Simulation summary

Q: What does PBEsol give for ZrTa6C7 (R-3m) (at 8 GPa)?
A: The lattice constant a is 3.135 Å, the lattice constant c is 53.80 Å, the density is 13.72 g/cm³, the mean distance to the nearest neighbour is 2.210 Å, the shortest distance from Ta to its first shell of neighbours is 2.197 Å and the longest distance from Ta to its first shell of neighbours is 2.212 Å.